diamond cubic Si, lithium-zinc pair (Li(i)–Zn(Si)), charge state 0, approximately C_3v symmetry | r2SCAN | d(Li–Zn) at the defect (64-atom host supercell, 1 k-point): 2.372 Å | net integrated spin magnetization: 1 μ_B